DFT results

## Sc₂TaCO₂ (101̄0) surface (P6₃/mmc, #194)
r2SCAN results
work function Φ: 3.04 eV

## Sc₂HfWReOs₃ (112̄0) surface (R3m, #160)
r2SCAN results
work function Φ: 4.42 eV

## HfMoSi (110) surface (Pnma, #62)
r2SCAN results
work function Φ: 3.94 eV

## CaCu5-type YCo₅ (112̄1) surface
r2SCAN results
work function Φ: 4.05 eV